Simulation summary

Formula, Case, Functional, Remark, Result
Co substituting for Al at the coincidence interface of Al-terminated θ-CuAl2(001) with O-terminated α-quartz SiO2(0001), "substituting on the most compressed Al site, one solute atom per 1.08 nm², matched at 3:5 surface cells, rotated by 15°, SiO2 strained by 3.5% and -0.4%", r²SCAN, "not checked against measurements; an idealized interface, with no sites tried inside the SiO2; the partner has distorted; may depend strongly on the coverage", "segregation energy E_seg (zero: solute substituting in bulk CuAl₂, negative: bound) -0.82 eV"
Zr on Al sites at the (211) twin boundary in θ-CuAl₂, area per solute atom of 0.74 nm², GGA-PBEsol, not checked against measurements, "ΔE_seg for the lowest-energy segregation site, bulk CuAl₂ substitutional reference (negative = attractive) -0.47 eV"
Si substituting for Cu at the coincidence interface of Al-terminated θ-CuAl2(001) with N-terminated WC-type TaN(0001), "substituting on the most compressed Cu site, one solute atom per 1.08 nm², matched at 3:15 surface cells, rotated by 15°, TaN strained by 0.1% and -3.7%", r²SCAN, "not checked against measurements; an idealized interface, with no sites tried inside the TaN", "segregation energy E_seg (zero: solute substituting in bulk CuAl₂, negative: bound) -0.14 eV"